| formula | system | theory | remark | result |
|---|---|---|---|---|
| zinc oxide (ZnO) | complex formed by sulfur incorporated on the oxygen sublattice and sodium incorporated on the zinc sublattice, charge 0, spin 1/2, about C3v symmetry, nucleus: S with 3 Zn at 2.28 Å and 1 Na at 2.60 Å, part of the defect and with the most spin | HSE06 | this charge is never the stable one; the isotropic part lacks core polarization | principal ³³S hyperfine value (smallest in size) -52.9 MHz; principal ³³S hyperfine value (middle in size) -52.9 MHz; principal ³³S hyperfine value (largest in size) 144 MHz |
| gaseous PH2(NMe2) | name: (dimethylamino)phosphine | G0W0@ωB97X-D3(BJ)//ωB97X-D3(BJ) | - | binding energy of occupied level 7 (counted from the highest, with levels of like energy grouped) 15.6 eV; binding energy of occupied level 8 (counted from the highest, with levels of like energy grouped) 16.0 eV; binding energy of occupied level 9 (counted from the highest, with levels of like energy grouped) 19.2 eV |
| initially bare α-quartz SiO2(0001), closed by siloxane bridges, then modified (added HF: 7.0 per nm²) | recoil ejection of H2O from the surface, kick along the outward normal to the group H2O as a whole, which has no covalent bonds to the surface and whose O lies 0.60 Å below the highest atom, 1.44 nm² cell at 0 K | r2SCAN molecular dynamics | not checked against measurements; may be off, as the trajectory didn't conserve energy well; the threshold for a recoil of one of its atoms alone could be quite different | threshold recoil energy 0.818 eV; ratio of the threshold recoil energy to the frozen-atom removal energy 1.03 |
| amorphous indium gallium zinc oxide with an atomic ratio of In:Ga:Zn = 4:1:1 | O atom (of a hydroxyl; neighbours Zn at 2.06 Å (which has 4 O), In at 2.28 Å (6 O), In at 2.32 Å (5 O); H at 0.969 Å; 0.97 Å from the defect) at interstitial H (charge -1; as a hydroxyl; nearest metals Zn at 2.4 Å, In at 2.6 Å, In at 2.7 Å, In at 3.0 Å and In at 3.3 Å) | r2SCAN | not checked against measurements; a learned potential made the glass; metals trap two of the electrons, and in HSE06 such forms are almost never as stable as charge +1; includes a lasting rearrangement of the glass; without the cell's charged background, about 0.2 eV higher per unit of positive charge; with the core hole its sign may differ | initial-state O 1s binding-energy shift (relative to its element's mean in the defect-free film) 1.10 eV; initial-state O 1s binding-energy shift (relative to the same atom without the defect) 0.99 eV |
| (110) facet of CuCl | reaction Cu* + Cl* + en(g) → Cu vacancy + CuCl(en)(g) (en = ethylenediamine) at a top Cu atom (originally bonded to 3 Cl), 1.60 nm² cell | r2SCAN+rVV10 | not checked against measurements; the whole slab distorted, so it may not be the real surface | overall reaction energy per atom removed 0.81 eV |
| In diffusion along the coincidence interface of Ru(0001) with Ti-terminated TiN(111) | matched at 16:13 surface cells, rotated by 13.9°, TiN strained by 0.3% and 0.3% | RPBE | the same calculation in r2SCAN missed its lab check; an idealized interface | segregation energy from its most stable site in bulk Ru (negative if bound) -0.71 eV |
| reaction AlH3(N(CH3)3)* → AlH3* + N(CH3)3* on Ir(111) precovered with 1.9 hfac per nm² | 1.61 nm² cell, hfac: hexafluoroacetylacetonate | optB88-vdW//rev-vdW-DF2 | the same calculation in rev-vdW-DF2 missed its lab check on clean surfaces' barriers; the barrier may be too high, as the path starts above the reactants' lowest state; only an estimate, as no saddle converged; the clean surface's value is doubtful; the clean surface's cell may differ in width; further bonds break past the saddle | energy of the transition state less that on the clean surface, both relative to the gas -0.04 eV |
| m-ZrO$_2$ | complex formed by tantalum incorporated on the zirconium sublattice and chlorine incorporated on the oxygen sublattice, charge -1, spin 1/2, on the O site with 3 Zr at a mean 2.09 Å, about C1 symmetry, nucleus: Ta with 6 O at 2.09 to 2.32 Å and 1 Cl at 2.39 Å, part of the defect and with the most spin | HSE06 | transition-metal guests' couplings missed their lab check; this charge is never the stable one; much of the isotropic part may be the PAW potential's error; the PAW potential made test molecules' isotropic parts too large; the orbital term is left out, and may be large; the isotropic part lacks core polarization; in a test radical the isotropic part was over 25% off the all-electron value | isotropic ¹⁸¹Ta hyperfine coupling a -467 MHz |
| a free-standing (111) film of 5 cation layers cut from polar orthorhombic (Pca21) HfO2 | polar axis c, with 1 × (O replaced by N on the positive face and H⁺ added on the negative face) per 45 Å² cell | r2SCAN+rVV10 | not checked against measurements; sensitive to the arrangement of H | vacuum level at the polarization's positive face minus that at its negative face 0.46 eV |
| amorphous indium gallium zinc oxide with an atomic ratio of In:Ga:Zn = 3:1:2 | In atom (bonded to 6 O; 2.81 Å from the defect) at interstitial H (charge -1; as a hydroxyl; nearest metals Ga at 2.3 Å, Zn at 2.5 Å, In at 2.6 Å, In at 2.8 Å and Zn at 2.8 Å) | r2SCAN | not checked against measurements; a learned potential made the glass; it may ionize in a larger cell; metals trap two of the electrons, and in HSE06 such forms are almost never as stable as charge +1; without the cell's charged background, about 0.2 eV higher per unit of positive charge; with the core hole its sign may differ | initial-state In 1s binding-energy shift (relative to its element's mean in the defect-free film) 0.08 eV; initial-state In 1s binding-energy shift (relative to the same atom without the defect) 0.14 eV |
| gas-phase dissociation SbMe2(NHtBu) → SbMe(NHtBu) + CH3 | - | PBE0-D3(BJ)//ωB97X-D3(BJ) | not checked against measurements | bond dissociation energy at 0 K 2.38 eV |
| single H adatom on unpassivated W-terminated WC(0001) | - | r2SCAN+rVV10 | - | distance to the nearest W atom (at the easiest hop's saddle) 1.89 Å; height above the clean surface's outermost atom (at the easiest hop's saddle) 1.20 Å; Bader charge (at the easiest hop's saddle) -0.49 e; magnitude of its Hirshfeld spin moment (at the easiest hop's saddle) 0.00 μB |